{"formula": "CoNbS4", "case": "sheet", "xc": "r2SCAN", "computed bandgap [eV]": 0.2}
{"formula": "Sr₂CrPbO₆", "sg": "#225", "xc": "HSE06", "computed bandgap [eV]": 0.0}
{"formula": "LuBiTi₂O₆", "sg": "#123", "case": "4 GPa", "xc": "LDA", "computed bandgap [eV]": 0.0}
{"formula": "tetragonal lanthanum oxychloride", "case": "+3% (100) biaxial strain", "xc": "LAK", "computed bandgap [eV]": 4.7}
{"formula": "Bi2Te3", "sg": "R-3m", "case": "+1.5% biaxial strain in the (0001) plane", "experiment": "unstrained Bi2Te3 (R-3m): band gap 0.15 eV (300 K)", "xc": "GW (G0W0@PBEsol)", "computed bandgap [eV]": 0.4}
{"formula": "WAl₂", "sg": "#225", "xc": "r2SCAN", "computed bandgap [eV]": 0.0}
{"formula": "ScCu₂GaO₄", "sg": "#164", "case": "3 GPa", "xc": "PBEsol", "computed bandgap [eV]": 1.1}
{"formula": "B1 zinc telluride", "case": "keeping the MnTe lattice", "experiment": "unstrained ZnTe (F-43m): band gap 2.3 eV (300 K)", "xc": "SCAN", "computed bandgap [eV]": 0.0}
{"formula": "CeLaZn₄", "sg": "#44", "xc": "PBEsol", "computed bandgap [eV]": 0.0}
{"formula": "Y₂InN₃", "sg": "#164", "case": "keeping the Sc₂InN₃ lattice", "xc": "HSEsol", "computed bandgap [eV]": 2.0}
{"formula": "Sc₄InAlN₆", "sg": "#8", "case": "shear strain of +1.8% between the [100] and [010] directions", "xc": "PBEsol", "computed bandgap [eV]": 0.9}
{"formula": "titanium orthosilicate", "sg": "#5", "xc": "HSE03", "computed bandgap [eV]": 5.2}